DFT results

Formula	Theory	Remark	Static dielectric constant
Se-As-In glass (20 at.% As and 18 at.% In, balance Se)	r2SCAN meta-GGA	-	13.919
bismuth barium lead oxide glass (Ba/(Bi+Ba+Pb) = 0.4, Pb/(Bi+Ba+Pb) = 0.16)	r2SCAN meta-GGA	a learned potential made the glass	18.077
Te-As glass (45 at.% As, balance Te)	r2SCAN meta-GGA	-	20.263
amorphous Bi28Te72 oxide	r2SCAN meta-GGA	a learned potential made the glass	22.362
Te-Sb-Se glass (16 at.% Sb and 14 at.% Se, balance Te)	r2SCAN meta-GGA	-	37.516
amorphous Sb15Se54S31	r2SCAN meta-GGA	-	9.865
amorphous In13Te87	r2SCAN meta-GGA	-	28.702
Se-Ga-In glass (13 at.% Ga and 8 at.% In, balance Se)	r2SCAN meta-GGA	-	11.934
amorphous Bi58Pb21Te21 oxide	r2SCAN meta-GGA	a learned potential made the glass	25.894
bismuth tantalum niobium oxide glass (Ta/(Bi+Ta+Nb) = 0.22, Nb/(Bi+Ta+Nb) = 0.21)	r2SCAN meta-GGA	a learned potential made the glass	29.347
S-Sb glass (15 at.% Sb, balance S)	r2SCAN meta-GGA	-	7.296
Se-As-Sb glass (11 at.% As and 10 at.% Sb, balance Se)	r2SCAN meta-GGA	-	10.242